Calculations on thermal ALD of Cu on Cu(111) from [Cu(iPr-amd)]2, then H2 (doses: 10 Pa for 2 s then 100 Pa for 10 s, with 5 s purges, iPr-amd: N,N'-diisopropylacetamidinate) with a mean-field microkinetic model on rev-vdW-DF2 (worse than guessing on published processes) (remark: this model missed its lab check; the precursor already loosens a ligand as it lands; the model has no sink for the precursor's carbon, so any that stays limits growth; unlimited, CVD-like growth from an endless supply of gas, with solid C favoured) yield a net GPC (Cu, 400 °C) of 21000 atoms/nm².